{"compound": "reaction Rh(EtCp)(cod)* → Rh(cyclo[C(CHCH3)CHCHCHCH])(cod)* + H* on Rh(100)", "system": "cod: 1,5-cyclooctadiene", "method": "rev-vdW-DF2", "d(C–H) at the transition state for the bond being cleaved [Å]": 1.39, "magnitude of the TS imaginary frequency with the slab atoms held fixed [1/cm]": 544, "transition-state net Bader charge of the adsorbate [e]": 0.10, "ZPE(TS) − ZPE(reactant state) [eV]": -0.12}
{"compound": "cyclo[CCCH2CH2CHCHCH2CH2]* + O* → cyclo[CCCH2CH2CCHCH2CH2]* + OH* on Ir(100)", "method": "rev-vdW-DF2", "d(C–H) at the transition state for the bond being cleaved [Å]": 1.39, "hydrogen-oxygen distance in the activated complex (bond being formed) [Å]": 1.13, "magnitude of the TS imaginary frequency with the slab atoms held fixed [1/cm]": 918, "transition-state net Bader charge of the adsorbate [e]": -0.91, "ZPE(TS) − ZPE(reactant state) [eV]": -0.11}
{"compound": "reaction Ru(dmpd)2* → Ru(CH3C(CH2)CC(CH2)CH3)(dmpd)* + H* on Ru(10-11)", "system": "dmpd: 2,4-dimethylpentadienyl", "method": "rev-vdW-DF2", "remark": "the barrier may be far too high, as the path may not begin at the reactant's lowest pose", "d(C–H) at the transition state for the bond being cleaved [Å]": 1.44, "magnitude of the TS imaginary frequency with the slab atoms held fixed [1/cm]": 193, "transition-state net Bader charge of the adsorbate [e]": -0.39, "ZPE(TS) − ZPE(reactant state) [eV]": -0.20}